DFT results

Calculations on Na3HfV2S6 in C2/m with r²SCAN yield a V spin moment magnitude (with SOC) of 2.03 Bohr magnetons.

Calculations on Bi$_{3}$MnO$_{7}$ in Pm, No. 6 with r²SCAN+U yield a Mn spin moment magnitude (with SOC) of 2.66 Bohr magnetons.

Calculations on CaMnTeO$_{6}$ in P$\bar{3}$1c, No. 163 with r²SCAN+U yield a Mn spin moment magnitude (with SOC) of 2.61 Bohr magnetons.

Calculations on Tl2CuPdF6 in I4/mmm with r²SCAN+U yield a Cu spin moment magnitude (with SOC) of 0.75 Bohr magnetons and a Pd spin moment magnitude (with SOC) of 1.33 Bohr magnetons.